Compound; Symmetry; System; Theory; Ionization energy [eV]; expt.
BaSrCu2O4; Amm2, orthorhombic; (100) surface, terminated by BaCuO2 over SrCuO2, from the bulk band edges; r2SCAN; 3.41; -
yttrium thiophosphate; I4_1/acd, tetragonal; (101) surface, terminated by 3 S over Y2S2 and 2 S, from the bulk band edges; r2SCAN; 6.26; -
Mg3SbN; Pm-3m, cubic; (100) surface, terminated by half a layer of MgSb over Mg2N, from the bulk band edges; HSE06; 4.83; -
copper pyrovanadate; P-1, triclinic; (010) surface, terminated by O over O and Cu2O, from the bulk band edges; HSE06; 8.19; -
Ag2CdSnSeS3; Cm, monoclinic; (11-2) surface, terminated by Ag over S, from the bulk band edges; r²SCAN+rVV10; 5.75; -
In2V2O7; Cm, monoclinic; (010) surface, terminated by In over 2 O, from the bulk band edges; HSE06; 6.12; -
C4H14CdCl4N2; P2_1/c, monoclinic; (001) surface, terminated by H (out of HCl) over Cl (out of HCl) and H, from the bulk band edges; r²SCAN+rVV10; 7.13; -
LiCa2C3H; P4/mbm; (110) surface, ending in half a plane of Li2H2 over Ca, from the bulk band edges; r2SCAN; 1.87; -
Cd2GeSiAs4; I-4, tetragonal; (110) surface, terminated by As over CdGe, from the bulk band edges; HSE06; 5.21; -
InGaO3; R-3, rhombohedral; (01-12) surface, terminated by O over O and In, from the bulk band edges; HSE06; 7.43; -
double perovskite strontium aluminum tantalate; Fm-3m, cubic; (111) surface, terminated by half a layer of Al over SrO3, from the bulk band edges; r2SCAN; 4.69; -
SnGe7Te8; R3m; (01-15) surface, ending in 4 Te over 4 Ge, from the bulk band edges; r²SCAN+rVV10; 4.47; -
Ca5Ga2Sb6; Pbam; (010) surface, ending in Sb over Ga, from the bulk band edges; r²SCAN+rVV10; 3.60; -
SrMo2O2(P2O7)2; P2_1/c, monoclinic; (001) surface, terminated by O over O, P and O, from the bulk band edges; r²SCAN+U; 8.10; -
wolframite-type gallium tantalate; P2/c, monoclinic; (011) surface, terminated by O over Ga, from the bulk band edges; HSE06; 8.03; -
Cu3Mo2O9; P-1; (010) surface, ending in O over O and Mo, from the bulk band edges; HSE06; 9.07; -
Mg2SnSiAs4; I-4; (110) surface, ending in MgSiAs2 over As, from the bulk band edges; HSE06; 5.66; -
BaSe; Pm-3m; (211) surface, ending in BaSe over BaSe, from the bulk band edges; r²SCAN+rVV10; 4.20; BaSe (cubic, Fm-3m): ionisation energy = 4.7 eV (298 K, photoelectric threshold)
SRO; Cm, monoclinic; (100) surface, terminated by 2 O over Ru, from the bulk band edges; HSE06; 5.53; -
CdSnSbP; Cc, monoclinic; (110) surface, terminated by half a layer of Sb over Cd, Sb and Sn, from the bulk band edges; HSE06; 4.42; -
BaTeF6; Fdd2, orthorhombic; (100) surface, terminated by F over F and Ba, from the bulk band edges; HSE06; 8.65; -
BaCa2Te3; P-3m1, trigonal; (10-12) surface, terminated by Te over BaCa2Te, from the bulk band edges; HSE06; 4.81; -
Cu2FeSiS4; Pmn21; (120) surface, ending in CuS over SiS and CuS, from the bulk band edges; r2SCAN; 5.32; -
Cu2MgSiSe2S2; C2; (100) surface, ending in half a plane of Cu over SeS, from the bulk band edges; HSE06; 5.52; -